{"formula": "HfSeS", "sg": "P3m1", "xc": "HSE06", "calculated least direct gap [eV]": 2.48}
{"formula": "Cs2Bi2GeTe5", "sg": "R3m, rhombohedral", "xc": "HSE06", "calculated least direct gap [eV]": 1.73}